Within DFT-PBEsol, a neutral Y vacancy in Y2SiS [I41/amd] (32-atom cell, from the pure elements) is found to have an energy of formation of 5.09 eV. Within DFT-r2SCAN, a neutral gallium-site vacancy in ordered In0.75Ga0.25Sb [I-42m] (40-atom supercell, referenced to the pure elements) (remark: doubtful) is found to have an energy of formation of 2.42 eV. Within DFT-PBEsol, a neutral zinc-on-magnesium antisite defect in MgZnGa4O8 [R3m] (56-atom supercell, referenced to the pure elements) is found to have an energy of formation of 2.92 eV. A neutral Si-on-Pt antisite in TiPtSi [Pnma] (24-atom cell, from the pure elements) was studied in DFT-r2SCAN, where its energy of formation equals 2.42 eV. A neutral iron-site vacancy in Nb6FeRh [Pm-3] (32-atom supercell, referenced to the pure elements) was studied in r2SCAN+rVV10, where its energy of formation equals 2.92 eV. A neutral carbon-site vacancy in TaMo3CN3 [P3m1] (32-atom supercell, referenced to the pure elements) was studied in DFT-PBEsol, where its energy of formation equals 2.16 eV. Within r2SCAN+rVV10, neutral interstitial oxygen in Y6IrO12 [R-3] (38-atom supercell, referenced to the pure elements) is found to have an energy of formation of 1.20 eV. Within MACE-MPA-0 (machine-learned potential), neutral interstitial oxygen in SrPbSe2 [R-3m] (28-atom supercell, referenced to the pure elements) is found to have an energy of formation of -1.35 eV. A neutral ruthenium-on-hafnium antisite defect (14-fold site) in Hf6RuIn2 [P-62m] (27-atom supercell, referenced to the pure elements) was studied in DFT-r2SCAN, where its energy of formation equals 0.52 eV. Neutral interstitial thallium in AgTlRhF6 [P312] (27-atom supercell, referenced to the pure elements) was studied in SevenNet-0 (machine-learned potential), where its energy of formation equals -1.84 eV. Within DFT-r2SCAN, a neutral chromium-on-palladium antisite defect (next to 4 Cr and 8 Pd) in VCrPd6 [P4/mmm] (32-atom supercell, referenced to the pure elements) (remark: doubtful: it includes the strain energy of another functional's geometry) is found to have an energy of formation of 0.63 eV. Within DFT-PBEsol, a neutral magnesium-site vacancy in MgPd2Cu [P4/mmm] (32-atom supercell, referenced to the pure elements) is found to have an energy of formation of 2.64 eV. A neutral molybdenum-site vacancy (site 2 of 3) in ordered MoS0.5Te1.5 [P-6m2] (36-atom supercell, referenced to the pure elements) was studied in rVV10, where its energy of formation equals 2.82 eV. A neutral magnesium-site vacancy (14-fold site) in Mg3ZrPd4 [P4/mmm] (32-atom supercell, referenced to the pure elements) was studied in BEEF-vdW, where its energy of formation equals 2.01 eV. A neutral vanadium-on-antimony antisite defect in Hf6VSb2 [P31m] (27-atom supercell, referenced to the pure elements) was studied in PET-MAD-S 1.6 (machine-learned potential), where its energy of formation equals 2.94 eV. A neutral Zr-on-Ti antisite in Zr3TiN4 [P-1] (32-atom cell, from the pure elements) was studied in PET-MAD-S 1.6 (machine-learned potential), where its energy of formation equals -0.18 eV.